When the β-Sn-type indium antimonide (100) surface (14.9 Å film) is calculated with r²SCAN, the total DOS at the Fermi energy is 0.457 states/eV per atom. We ran GGA-PBE on a (001)-oriented surface of NiCr2Te4 (nickel chromium telluride) (C2/m, no. 12) (17.9 Å film) and found that its total DOS at the Fermi energy is 0.808 states/eV per atom, its spin polarization P close to the Fermi level is 12.33 % and its maximum site-projected spin moment is 3.077 μ_B. We ran GGA-PBEsol on a 2D form of TaMoSe4 (tantalum molybdenum selenide) (Cm, no. 8) (1 layer) and found that its total DOS at the Fermi energy is 0.554 states/eV per atom. We ran GGA-PBEsol on the titanium disilicide (010) surface (Immm, no. 71) (11.9 Å film) and found that its total DOS at the Fermi energy is 0.453 states/eV per atom. When the (110) surface of B2 MgSc (Pm-3m) (10.1 Å film) is calculated with GGA-PBEsol, the total DOS at the Fermi energy is 1.690 states/eV per atom. We ran r2SCAN+rVV10 on hexagonal silver oxide and found that its total DOS at the Fermi energy is 0.621 states/eV per atom and its Fermi-surface average of vF is 3.822 10⁵ m/s. We ran DFT-LDA on the Ti-Ag compound Ti3Ag (Pm-3m, no. 221) and found that its total DOS at the Fermi energy is 2.162 states/eV per atom and its Fermi-surface average of vF is 1.579 10⁵ m/s. When a thin film exposing the (110) face of hafnium carbide (about 10 Å thick, with S for the outermost C) is calculated with RPBE (remark: doubtful), the total DOS at the Fermi energy is 0.417 states/eV per atom. We ran revPBE on a (111) film of In (about 9 Å thick, with Sn for the outermost In) (remark: doubtful) and found that its total DOS at the Fermi energy is 0.688 states/eV per atom. When the (110) surface of WCu (Cmme) (10.2 Å film) is calculated with GGA-PBE (remark: doubtful), the total DOS at the Fermi energy is 0.611 states/eV per atom. When the nickel monosilicide (010) surface (Pmmn, no. 59) (6.5 Å film) is calculated with LDA (VWN), the total DOS at the Fermi energy is 0.322 states/eV per atom. When the Mg-Ti-Ag-Tl compound MgTiAgTl (F-43m, no. 216) is calculated with RPBE, the total DOS at the Fermi energy is 0.703 states/eV per atom. We ran r²SCAN on a (100)-oriented surface of Lu-Zr-Au compound LuZrAu4 (C2/m, no. 12) (17.8 Å film) (remark: doubtful) and found that its total DOS at the Fermi energy is 0.503 states/eV per atom. When CdSiS3 (P3m1) is calculated with PBEsol+D3+SOC, the total DOS at the Fermi energy is 0.310 states/eV per atom. We ran rVV10 on a sheet of SnCuO2 (P4mm) (2 layers) (remark: doubtful) and found that its total DOS at the Fermi energy is 0.257 states/eV per atom. We ran r²SCAN on a (11-20)-oriented surface of ScNbC2 (scandium niobium carbide) (R-3m, no. 166) (6.4 Å film) and found that its total DOS at the Fermi energy is 0.122 states/eV per atom.